DFT results

compound; space group; system; functional; remark; result
Si2N2O; Cmc21; C on N's site next to interstitial H, charge -1, spin 1/2, about C1 symmetry, nucleus: Si with 1 O at 1.63 Å, 2 N at 1.73 to 1.75 Å and 1 C at 1.77 Å, 2.65 Å from the atom with the most spin; DD-PBE0 on HSE06 geometries; "this charge is never the stable one; the isotropic part lacks core polarization"; "isotropic hyperfine constant a(²⁹Si) 11.0 MHz; anisotropic part b of the silicon-29 hyperfine interaction (where A∥ = a + 2b) -2.59 MHz"
underdense amorphous InGaZnO4 of density 5.24 g/cm³; -; "Zn atom (neighbours O at 1.84, 1.90 and 1.96 Å; nearest metal In at 2.83 Å; 2.94 Å from the defect) at an O vacancy (charge +2; the missing O was bonded to 1 In, 1 Ga and 1 Zn; nearest metals In at 2.6 Å, Zn at 2.9 Å and Zn at 3.4 Å)"; LAK ΔSCF on r²SCAN geometries; "not checked against measurements; a learned potential made the glass; includes a lasting rearrangement of the glass; without the cell's charged background, about 0.2 eV higher per unit of positive charge"; Zn 2p XPS binding energy shift vs. the mean over Zn atoms in the defect-free film 0.76 eV
uncovered (111) face of copper; -; "surface Cu atom (bonded to 9 Cu, and to Cl of the adsorbate; 0.1 Å above the adsorbate-free surface's top heavy atom; one of 4 alike) beside reacted Si2Cl6 (split into Cl5Si2 (on Cu) and Cl (on Cu)), coverage 1.14 per nm²"; r²SCAN+rVV10; other products may be lower; "smallest bond length d(Cu–Cu) 2.51 Å; length of the longest copper–copper bond 2.54 Å; Cu–Cl bond length to the adsorbate 2.66 Å"
an interstitial O2 molecule in amorphous In2O3; -; at a site beside a void where it rests at charge 0 as a triplet O2 molecule, with O bonded to In at 2.62 Å, In at 2.64 Å, and O bonded to no metal; HISS; "a learned potential made the glass; not checked against measurements, and a related check on crystals missed; one site in one model"; effective U of the defect 0.80 eV
amorphous indium zinc oxide with an atomic In:Zn ratio of 1:3; -; Zn atom (bonded to 4 O at 1.92 to 2.08 Å), defect-free, quenched sample 1; LAK on r²SCAN geometries; "such values missed their lab check; a learned potential made the glass"; ⁶⁷Zn quadrupole coupling C_Q (eQV_zz/h) 24.8 MHz
gaseous BHF; -; name: fluorohydridoboron; ωB97M-V//ωB97X-D3(BJ); -; "ΔE_relax (cation, neutral geometry → cation geometry) -1.32 eV; energy of the relaxed anion relative to the anion at the neutral geometry -0.28 eV"
CH3/β-Si3N4(0001) adsorption system with site densities of 6.0 per nm² for NH2 and 6.0 per nm² for NH; -; coverage 0.67 per nm², intact; rev-vdW-DF2//r²SCAN+rVV10; not checked against measurements; adsorption energy E_ads (negative = exothermic) -0.14 eV
single Mo adatom on monolayer h-BN; -; -; HSE06//r²SCAN+rVV10; the same calculation in r2SCAN+rVV10 missed its lab check on barriers; hopping diffusion barrier E_hop along the lowest-barrier direction 0.002 eV